CCHCHC adsorbed on Ru(0001) precovered with 9.8 O per nm², 1.02 nm² cell; optB88-vdW//rev-vdW-DF2 (remark: the same calculation in rev-vdW-DF2 missed its lab check on clean surfaces); formation energy (against CH4(g) and H2(g)): 5.00 eV; change in adsorption energy from the clean surface (positive if weaker): 1.45 eV
SiH3 adsorbed on Rh(111) precovered with 6.0 Cl per nm², 1.01 nm² cell; optB88-vdW//rev-vdW-DF2 (remark: the same calculation in rev-vdW-DF2 missed its lab check on clean surfaces; a bond is so stretched that an adsorbate may be little more than its pieces; an adsorbed state may be short-lived); formation energy (against SiH4(g) and H2(g)): -1.58 eV
VN in P-6m2, H migration by the interstitial mechanism, no tunneling, in the slowest direction, within the (001) plane; r2SCAN+rVV10 + harmonic transition-state theory on rescaled r2SCAN geometries and vibrations (remark: not checked against measurements); log10 of the diffusivity in m²/s (100 °C): -31.3; log10 of the diffusivity in m²/s (400 °C): -19.8; log10 of the diffusivity in m²/s (800 °C): -14.5; activation energy of diffusion (Arrhenius slope at 400 °C): 1.91 eV; log10 of the diffusion prefactor D0 in m²/s (400 °C): -5.5
(101) surface of α-cristobalite SiO2 bearing 2.4 trimethylsiloxy and 2.4 OH groups per square nanometer, surface C atom (bonded to 3 H, and to Si of the adsorbate; 0.8 Å below the adsorbate-free surface's top heavy atom) beside reacted SiF4 (split into CH3F3Si (with CH3 from the slab, with no bond to the surface) and F (on Si)), surface coverage 0.61 nm⁻²; HSE06 ΔSCF on r2SCAN+rVV10 geometries (remark: its lab check passed, but had no case like this; one of several forms of this termination; other products may be lower); core-level C 1s binding energy (from the vacuum level of the adsorbate-free surface, calibrated to one measured line): 289.61 eV
InGaZnO4 in a low-density amorphous state at 5.24 g/cm³, O atom (bonded to 2 In and 1 Zn; 2.08 Å from the defect) at an O vacancy holding one H (charge -1; as H on metal; the missing O was bonded to 1 In and 2 Zn; nearest metals In at 1.7 Å, Zn at 1.8 Å, Zn at 1.9 Å, Zn at 2.5 Å and Zn at 3.2 Å); r2SCAN meta-GGA (remark: not checked against measurements; a learned potential made the glass; metals trap two of the electrons, and in HSE06 such forms are almost never as stable as charge +1; without the cell's charged background, about 0.2 eV higher per unit of positive charge; with the core hole its sign may differ); initial-state O 1s binding-energy shift (relative to its element's mean in the defect-free film): -0.70 eV; initial-state O 1s binding-energy shift (relative to the same atom without the defect): 0.14 eV
bare W(110) slab, reaction Ru(EtCp)2 → C14H17Ru* + H* (by C-H scission; Ru(EtCp)2 = bis(ethylcyclopentadienyl)ruthenium), 1.13 nm² periodic slab, gas held at 10 Pa; transition-state theory on optB88-vdW//r2SCAN+rVV10 (remark: r2SCAN+rVV10 missed its lab check on sticking probabilities; crowded by its periodic images; the adsorbed molecule has a nearly broken bond); log10 of the net rate per site in s⁻¹, ignoring competing reactions (150 °C): 4.2; log10 of the net rate per site in s⁻¹, ignoring competing reactions (250 °C): 4.1; log10 of the net rate per site in s⁻¹, ignoring competing reactions (350 °C): 4.1; log10 of the net rate per site in s⁻¹, ignoring competing reactions (450 °C): 4.1
N occupying the oxygen site in amorphous 1:2:1 In-Ga-Zn oxide, mean across sites; r2SCAN meta-GGA (remark: a learned potential made the glass; not checked against measurements, and a related check on crystals missed; the sites that gave a value needn't be typical); reaction energy of filling the O vacancy (negative if favourable) (from ½N2, charge 0 when empty and -1 when filled, Fermi level at the conduction band minimum): 0.18 eV; reaction energy of filling the O vacancy (negative if favourable) (from ½N2, charge +2 when empty and -1 when filled, Fermi level at the conduction band minimum): 0.27 eV
the reaction Mo((CH3)3CN)2(N(CH3)2)2(NH3)* → Mo((CH3)3CN)2(HN(CH3)2)(N(CH3)2)(NH2)* on Mo/N-terminated β-Mo2N(001); RPBE//rev-vdW-DF2 (remark: the program warned about an electronic state; only an estimate, as no saddle converged; further bonds break past the saddle); activation barrier from the adsorbed reactant: 1.08 eV
non-crystalline Ga2O3, O atom (bonded to 3 Ga; 2.81 Å from the defect) at an O vacancy (charge 0; the missing O was bonded to 3 Ga; nearest metals Ga at 1.6 Å, Ga at 1.6 Å, Ga at 3.0 Å, Ga at 3.1 Å and Ga at 3.8 Å); HSE06 on r2SCAN geometries (remark: such values missed their lab check; a learned potential made the glass); quadrupole coupling C_Q of ¹⁷O: 6.14 MHz
unmodified copper (111), ordered monolayer of the phosphonic acid C6H7O3P (R-PO(OH)2 → RPO3H* + ½ H2, R = phenyl), 5.21 molecules per square nanometre, with 2 in the computational cell; r2SCAN+rVV10 on rev-vdW-DF2 geometries (remark: not checked against measurements); reaction energy per molecule (from the uncoated surface and the gas, negative if favourable): -1.56 eV; work function of the uncoated surface: 4.95 eV
reaction Al(N(CH3)2)(EtCp)* → Al(N(CH3)2)* + (EtCp)* on Al/Ni-terminated NiAl(110); RPBE//rev-vdW-DF2 (remark: no saddle, as the path falls straight to the products); energy of the proposed path's top above the adsorbed reactant: 1.28 eV
clean Si(001)-2×1, with one Ga atom in the nearest like top site that isn't bonded to the site, reaction PH3(g) → PH2* + H* (dissociative adsorption) at the two atoms of one dimer (bare Si and bare Si), 2.36 nm² cell; r2SCAN+rVV10 (remark: not checked against measurements); reaction energy (from the separated reactants to the product): -2.37 eV
half-monolayer (2×1)-O structure on Mo(110), with O in threefold-coordinated hollows, after adsorbing Cl at an areal density of 14.3 × 10¹⁴ cm⁻², cell area 1.12 nm²; r2SCAN+rVV10 (remark: a rebuilt layer, which a real surface needn't reach; from a provisional projection); mean Cl-Mo ICOHP (added Cl bonded to 1 Mo): -4.63 eV; mean Cl-Mo bond order ICOBI (added Cl bonded to 1 Mo): 0.87
wurtzite ZnO in P63mc, Al on Zn's site next to a vacancy of Zn, charge 0, spin 1/2, about C1 symmetry, nucleus: Zn with 4 O at 1.97 to 1.98 Å, 4.81 Å from the atom with the most spin; HSE06 hybrid DFT (remark: the isotropic part lacks core polarization); principal ⁶⁷Zn hyperfine value (smallest in size): -0.98 MHz; principal ⁶⁷Zn hyperfine value (middle in size): -1.89 MHz; principal ⁶⁷Zn hyperfine value (largest in size): -2.06 MHz
silicon (Si) in Fd-3m, intrinsic SF on (111), p = 10×10²⁰ cm⁻³; PBEsol on r2SCAN geometries (remark: not checked against measurements); fault energy: 24.5 mJ/m²
SiO2 on Si0.75Ge0.25(001) strained to Si, Si dangling bond (backed by two Si and one Ge, a model of the Pb1 centre) near the interface, 1.0 Å into the Si0.75Ge0.25 from interface 1, total charge 0, reaction: Si• + HCl → Si-Cl + H; r2SCAN + transition-state theory with a kT/h prefactor (remark: one path at one site in one model; a route with other bond changes is lower; not checked against measurements); log10 of the zero-point-corrected forward rate per second (at 125 °C): -5.2; log10 of the zero-point-corrected forward rate per second (at 400 °C): 2.4; log10 of the zero-point-corrected reverse rate per second (at 125 °C): 9.1; log10 of the zero-point-corrected reverse rate per second (at 400 °C): 10.9
B2Rh6Sn5 in P-62m, at the r2SCAN equilibrium geometry; r2SCAN + Boltzmann transport with a constant mean free path (remark: this method missed its lab check; the bands' parts of the mean Hall coefficient nearly cancel, so unequal scattering could change even its sign); apparent carrier density from the size of the mean Hall coefficient at 295 K: 4.53 ×10²² cm⁻³; Hall mobility at 295 K per nm of mean free path: 0.589 cm²/(V s)
silicon carbide (SiC) in F-43m, slip by 1/2[1-10] on the (111) plane, shuffle-type slip plane; r2SCAN meta-GGA (remark: not checked against measurements); unstable stacking fault energy (also relaxed sideways): 3808 mJ/m²; fraction of the slip at the energy's maximum (also relaxed sideways): 0.5
gallium(III) nitride (GaN) in P63mc, wurtzite-type, equal biaxial tensile strain parallel to (11-20), out-of-plane lattice parameter optimized; r2SCAN meta-GGA; lowest phonon frequency (over a small supercell's wavevectors without the translations, negative if imaginary, at 8% biaxial strain): 3.04 THz; lowest phonon frequency (over a small supercell's wavevectors without the translations, negative if imaginary, at 12% biaxial strain): 2.92 THz
Na on W's site in free-standing monolayer 2H-WS2; r2SCAN+rVV10+SOC (remark: such values missed their lab check); transition level above valence band (-1/-2): 1.86 eV; transition level below conduction band (-1/-2): -0.15 eV; transition level relative to the vacuum level (-1/-2): -3.86 eV
zinc-blende InP in F-43m, Bi on P's site, neutral; PBEsol (partly with r2SCAN force constants) + T-matrix and Boltzmann transport (remark: the same calculation in r2SCAN missed its lab check); lattice thermal conductivity at 300 K (1e17 defects/cm³): 50.6 W/(m K); lattice thermal conductivity at 300 K (1e18 defects/cm³): 46.9 W/(m K); lattice thermal conductivity at 300 K (1e19 defects/cm³): 35.2 W/(m K); lattice thermal conductivity at 300 K (1e20 defects/cm³): 18.6 W/(m K); lattice thermal conductivity at 300 K (1e21 defects/cm³): 7.40 W/(m K)
In-Ga-Zn oxide (amorphous, 1:3:2 metal atomic ratio), O atom (bonded to 2 In and 2 Zn; 3.28 Å from the defect) at interstitial H (charge +1; as a hydroxyl; nearest metals Zn at 2.4 Å, Zn at 2.5 Å, In at 2.6 Å, Zn at 2.7 Å and Zn at 3.0 Å); r2SCAN meta-GGA (remark: not checked against measurements; a learned potential made the glass; without the cell's charged background, about 0.2 eV higher per unit of positive charge; with the core hole its sign may differ); initial-state O 1s binding-energy shift (relative to its element's mean in the defect-free film): -0.30 eV; initial-state O 1s binding-energy shift (relative to the same atom without the defect): 0.21 eV
the gas-phase insertion SiCl(CH3)3 + SiCl2 → CH3Si(CH3)2SiCl3; transition-state theory with Eckart tunneling on ωB97M-V//ωB97X-D3(BJ) (remark: this method missed its lab check on rates; may be far slower at low pressure); log10 of the reaction probability per collision (100 °C, high-pressure limit): -13.6; log10 of the reaction probability per collision (200 °C, high-pressure limit): -12.0; log10 of the reaction probability per collision (300 °C, high-pressure limit): -10.9; log10 of the reaction probability per collision (400 °C, high-pressure limit): -10.1
amorphous Al2O3 with 7.2 OH per nm², reaction O-H* + PH2(tBu) → O-PH(tBu)* + H2 (PH2(tBu) = (tert-butyl)phosphine), 1.11 nm² cell; rev-vdW-DF2//r2SCAN+rVV10 (remark: not checked against measurements; one patch of a glass that a learned potential made; the slab has a lower form); reaction energy (from the separated reactants to the adsorbed products): -0.50 eV; reaction energy (from the separated reactants to the separated products): -0.44 eV; desorption energy of the gaseous product: 0.06 eV
gaseous BMe2(OtBu), name: (tert-butoxy)dimethylborane; r2SCAN-D4//ωB97X-D3(BJ) (remark: not checked against measurements); vertical ionization energy: 9.31 eV; adiabatic ionization energy: 8.74 eV
Al5W in P6322, 0.2 atomic percent excess aluminum; PBEsol + transition-state theory with r2SCAN vibrations (remark: the same calculation in r2SCAN missed its lab check on diffusion in compounds; a lower path may exist); Arrhenius activation energy at 300 °C of the net-transport (not tracer) diffusivity of W (along c): 4.99 eV; log10 of the net-transport (not tracer) diffusivity of W in cm²/s at 100 °C (along c): -69.4; log10 of the net-transport (not tracer) diffusivity of W in cm²/s at 300 °C (along c): -45.9; log10 of the net-transport (not tracer) diffusivity of W in cm²/s at 400 °C (along c): -39.4
XeF2/a-HfO2 with 6.7 surface OH groups per nm², adsorbed as the whole molecule, 0.84 per square nanometre; RPBE-D3//r2SCAN+rVV10 (remark: not checked against measurements; one small patch, and a learned potential made the glass; at best metastable, as a reacted form is lower in r2SCAN+rVV10); adsorption energy (negative if bound): -0.42 eV
BClI⁺ + I + 2e⁻ channel in electron ionization of gaseous BClI2; r2SCAN-D4//ωB97X-D3(BJ) (remark: not checked against measurements); thermochemical threshold energy at 0 K: 10.39 eV
amorphous Si3N4 with 4.3 F and 4.3 NH per nm², band of the Si-F stretch of F bonded to Si (mixed with the Si-N stretch of NH bonded to two Si; motion of the slab's own bonds; the higher in wavenumber of 2 such; 2 modes per cell), simulation cell of 1.2 nm²; DFT (PBEsol) (remark: not checked against measurements; one small patch, and a learned potential made the glass); infrared intensity (per cell, field normal to the surface): 120 km/mol
N occupying the oxygen site in amorphous 2:1:2 In-Ga-Zn oxide, O site originally coordinated by Zn (2.01 Å) and three In (2.08, 2.19 and 2.24 Å); DD-PBE0 (remark: a learned potential made the glass; not checked against measurements, and a related check on crystals missed; one site in one model); reaction energy of filling the O vacancy (negative if favourable) (from ½N2, charge 0 when empty and -1 when filled, Fermi level at the conduction band minimum): -0.09 eV; reaction energy of filling the O vacancy (negative if favourable) (from ½N2, charge +2 when empty and -1 when filled, Fermi level at the conduction band minimum): -2.12 eV
gaseous Mo(OSiH2OSiH2OH)(N(CH3)2)3; ωB97M-V//ωB97X-D3(BJ); energy of the triplet relative to the singlet: 21.9 kJ/mol
reaction of the HF2⁻ anion with Al(OH)2(H2O)–NHAl(OH)2(H2O) (model compound for AlN) that cleaves the Al–N linkage in water, 3 extra explicit H2O, [etchant] = 1 M, incoming ligand coordinates to the metal first; DLPNO-CCSD(T)/CBS//B3LYP-D4 plus ωB97M-V/SMD solvation (remark: this method missed its lab check; includes the metal's uptake of water; the metal may hold too few waters; forms with a further bridge, which can be much lower, were left out); Gibbs energy of the reactant complex relative to the separated reactants (25 °C): 6.5 kJ/mol; Gibbs energy of the first transition state relative to the separated reactants (Al-F forms, 25 °C): 37.1 kJ/mol; Gibbs energy of the first intermediate relative to the separated reactants (with the bond whole and a new group other than water on the metal, 25 °C): -34.8 kJ/mol; Gibbs energy of the second transition state relative to the separated reactants (Al-F forms, 25 °C): 13.9 kJ/mol; Gibbs energy of the second intermediate relative to the separated reactants (with the bond whole and a new group other than water on the metal, 25 °C): -67.0 kJ/mol; Gibbs energy of the third transition state relative to the separated reactants (Al-N breaks, 25 °C): -26.4 kJ/mol